Calculated properties

formula & space group & case & method & remark & result \\
\hline
zincblende boron nitride & - & Ru on the B site (RuB), charge +1, defect conc. 1E20 cm-3, w/o free-carrier scattering & PBEsol (partly with r²SCAN force constants) + T-matrix and Boltzmann transport & the same calculation in r2SCAN missed its lab check on dopants that give free carriers; the defect's scattering is probably a little low; from a small supercell, whose images affect the defect strongly & mode-averaged phonon-defect scattering rate at 3 THz with only the interatomic force constants (IFCs) perturbed 0.17 ns⁻¹; mode-averaged phonon-defect scattering rate at 4 THz with only the interatomic force constants (IFCs) perturbed 0.60 ns⁻¹; mode-averaged phonon-defect scattering rate at 6 THz with only the interatomic force constants (IFCs) perturbed 4.5 ns⁻¹; mode-averaged phonon-defect scattering rate at 8 THz with only the interatomic force constants (IFCs) perturbed 30 ns⁻¹; mode-averaged phonon-defect scattering rate at 12 THz with only the interatomic force constants (IFCs) perturbed 190 ns⁻¹; mode-averaged phonon-defect scattering rate at 16 THz with only the interatomic force constants (IFCs) perturbed 110 ns⁻¹ \\
indium gallium zinc oxide & No. 160 & B on the In site (BIn), ordered structural model, 1×10²⁰ neutral defects per cm³, boron displaced from the lattice site on relaxation, like an interstitial with an adjacent vacancy & HSE06 (partly with r²SCAN force constants) + T-matrix and Boltzmann transport & the same calculation in r2SCAN missed its lab check; the real, disordered material conducts heat much less well & mode-averaged phonon-defect scattering rate at 0.5 THz with only the interatomic force constants (IFCs) perturbed 0.12 ns⁻¹; mode-averaged phonon-defect scattering rate at 1 THz with only the interatomic force constants (IFCs) perturbed 2.1 ns⁻¹; mode-averaged phonon-defect scattering rate at 1.5 THz with only the interatomic force constants (IFCs) perturbed 13 ns⁻¹; mode-averaged phonon-defect scattering rate at 2 THz with only the interatomic force constants (IFCs) perturbed 50 ns⁻¹; mode-averaged phonon-defect scattering rate at 3 THz with only the interatomic force constants (IFCs) perturbed 93 ns⁻¹; mode-averaged phonon-defect scattering rate at 4 THz with only the interatomic force constants (IFCs) perturbed 140 ns⁻¹ \\
β-gallia & No. 12 & Y on the Ga site (YGa), oct. Ga site, uncharged, defect conc. 1E20/cm³ & HSE06 (partly with r²SCAN force constants) + T-matrix and Boltzmann transport & the same calculation in r2SCAN missed its lab check; the longest shear waves are probably too slow & mode-averaged phonon-defect scattering rate at 1 THz with only the interatomic force constants (IFCs) perturbed 0.21 ns⁻¹ \\
3C-silicon carbide & - & Ni on the C site (NiC), defect charge +2, off-center Ni resembling an interstitial next to a vacancy, scattering by free carriers excluded, 1e20 defects per cm³ & HSE06 (partly with r²SCAN force constants) + T-matrix and Boltzmann transport & the same calculation in r2SCAN missed its lab check on dopants that give free carriers; the defect's scattering is probably a little low; from a small supercell, whose images affect the defect strongly & mode-averaged phonon-defect scattering rate at 2 THz with only the interatomic force constants (IFCs) perturbed 0.56 ns⁻¹; mode-averaged phonon-defect scattering rate at 3 THz with only the interatomic force constants (IFCs) perturbed 4.6 ns⁻¹; mode-averaged phonon-defect scattering rate at 4 THz with only the interatomic force constants (IFCs) perturbed 43 ns⁻¹; mode-averaged phonon-defect scattering rate at 6 THz with only the interatomic force constants (IFCs) perturbed 94 ns⁻¹; mode-averaged phonon-defect scattering rate at 8 THz with only the interatomic force constants (IFCs) perturbed 160 ns⁻¹; mode-averaged phonon-defect scattering rate at 12 THz with only the interatomic force constants (IFCs) perturbed 130 ns⁻¹ \\
diamond-cubic Ge & Fd-3m & interstitial B, charge +1, no free-carrier scattering, 1e20 defects/cm³ & r²SCAN + T-matrix and Boltzmann transport & this method missed its lab check on dopants that give free carriers & mode-averaged phonon-defect scattering rate at 0.5 THz with only the interatomic force constants (IFCs) perturbed 0.0047 ns⁻¹; mode-averaged phonon-defect scattering rate at 1 THz with only the interatomic force constants (IFCs) perturbed 0.13 ns⁻¹; mode-averaged phonon-defect scattering rate at 1.5 THz with only the interatomic force constants (IFCs) perturbed 1.8 ns⁻¹; mode-averaged phonon-defect scattering rate at 2 THz with only the interatomic force constants (IFCs) perturbed 43 ns⁻¹; mode-averaged phonon-defect scattering rate at 3 THz with only the interatomic force constants (IFCs) perturbed 100 ns⁻¹; mode-averaged phonon-defect scattering rate at 4 THz with only the interatomic force constants (IFCs) perturbed 92 ns⁻¹ \\
C & Fd-3m & Zn on C's site, charge +1, 3 unpaired electrons, no free-carrier scattering, 1e20 defects/cm³ & r²SCAN + T-matrix and Boltzmann transport & this method missed its lab check on dopants that give free carriers; leaves out scattering by the defect's spin or reorientation & mode-averaged phonon-defect scattering rate at 4 THz with only the interatomic force constants (IFCs) perturbed 0.26 ns⁻¹; mode-averaged phonon-defect scattering rate at 6 THz with only the interatomic force constants (IFCs) perturbed 1.4 ns⁻¹; mode-averaged phonon-defect scattering rate at 8 THz with only the interatomic force constants (IFCs) perturbed 5.3 ns⁻¹; mode-averaged phonon-defect scattering rate at 12 THz with only the interatomic force constants (IFCs) perturbed 110 ns⁻¹; mode-averaged phonon-defect scattering rate at 16 THz with only the interatomic force constants (IFCs) perturbed 140 ns⁻¹; mode-averaged phonon-defect scattering rate at 24 THz with only the interatomic force constants (IFCs) perturbed 93 ns⁻¹ \\
2H-aluminum nitride & - & Mn at an interstitial site (Mn(i)), charge +1, defect conc. 1E20 cm-3, w/o free-carrier scattering & PBEsol (partly with r²SCAN force constants) + T-matrix and Boltzmann transport & the same calculation in r2SCAN missed its lab check on dopants that give free carriers; the defect's scattering is probably a little low & mode-averaged phonon-defect scattering rate at 2 THz with only the interatomic force constants (IFCs) perturbed 0.19 ns⁻¹; mode-averaged phonon-defect scattering rate at 3 THz with only the interatomic force constants (IFCs) perturbed 0.87 ns⁻¹; mode-averaged phonon-defect scattering rate at 4 THz with only the interatomic force constants (IFCs) perturbed 2.5 ns⁻¹; mode-averaged phonon-defect scattering rate at 6 THz with only the interatomic force constants (IFCs) perturbed 25 ns⁻¹; mode-averaged phonon-defect scattering rate at 8 THz with only the interatomic force constants (IFCs) perturbed 82 ns⁻¹; mode-averaged phonon-defect scattering rate at 12 THz with only the interatomic force constants (IFCs) perturbed 83 ns⁻¹ \\